Q: What does GGA-PBEsol give for Ta3In (Pm-3n)?
A: The formation energy is 0.10 eV per atom.

Task: estimate the r²SCAN result for trigonal Ti3Tc2Pd (P-3m1).
Answer: formation energy -0.62 eV per atom

Task: estimate the optB86b-vdW result for trigonal HgSb4Te7 (P-3m1).
Answer: formation energy -0.10 eV per atom

Task: estimate the r²SCAN result for monoclinic Co4Ga13 (C2/m).
Answer: formation energy -0.09 eV per atom

Q: What does r2SCAN+rVV10 give for monoclinic Cu2HgSnTeSe3 (Cm)?
A: The formation energy is -0.27 eV per atom.

Task: estimate the r2SCAN+rVV10 result for monoclinic In3Te2Se2 (C2/m).
Answer: formation energy -0.51 eV per atom

Task: estimate the r²SCAN result for orthorhombic MgSnN2.
Answer: formation energy -0.50 eV per atom

Task: estimate the r²SCAN result for perovskite NdCu3Mn4O12 (Im-3).
Answer: formation energy -1.91 eV per atom

Task: estimate the r2SCAN+rVV10 result for triclinic Bi24ZrSb7S48 (P1).
Answer: formation energy -0.43 eV per atom

Task: estimate the r2SCAN+rVV10 result for orthorhombic TaWS4 (Pmmn).
Answer: formation energy -1.05 eV per atom

Q: What does r²SCAN give for trigonal Ti2CCl2 (P-3m1)?
A: The formation energy is -1.60 eV per atom.

Task: estimate the r²SCAN result for triclinic Ca4AlZr4Ge7O28 (P1).
Answer: formation energy -2.70 eV per atom

Task: estimate the r2SCAN+rVV10 result for CaAgSeF (P4/nmm).
Answer: formation energy -2.22 eV per atom

Task: estimate the r2SCAN+D4 result for monoclinic Ta2PtTe7 (C2/m).
Answer: formation energy -0.40 eV per atom

Q: What does r²SCAN give for Hf4NiBi2 (I4/mcm)?
A: The formation energy is -0.31 eV per atom.

Q: What does r2SCAN+rVV10 give for cubic CaMg3O4 (Pm-3m)?
A: The formation energy is -2.94 eV per atom.

Q: What does r2SCAN+rVV10 give for monoclinic Cd2Zn2TeSe3 (C2)?
A: The formation energy is -0.70 eV per atom.

Q: What does HSE06 give for Ba2WO5 (P1)?
A: The formation energy is -2.65 eV per atom.

Task: estimate the r2SCAN+rVV10 result for orthorhombic Ba3CdGa (Cmcm).
Answer: formation energy -0.32 eV per atom

Task: estimate the HSE06 result for tetragonal Cu3AsS4.
Answer: formation energy -0.30 eV per atom
Experimentally, Cu3AsS4 (enargite, Pmn21) has a formation enthalpy of -179 kJ/mol (298.15 K).

Task: estimate the r²SCAN result for rhombohedral Cu3Ag4 (R-3m).
Answer: formation energy 0.10 eV per atom

Task: estimate the r²SCAN result for cubic CaSiO3 perovskite.
Answer: formation energy -3.08 eV per atom
Experimentally, CaSiO3 (β (wollastonite), P-1) has a formation enthalpy of -378.6 kcal/mol, or -3.284 eV/atom (298 K).

Task: estimate the r²SCAN result for tetragonal CuHg2InS4 (I-4).
Answer: formation energy -0.43 eV per atom

Task: estimate the r²SCAN result for rhombohedral Mg2InSbO6 (R3).
Answer: formation energy -2.25 eV per atom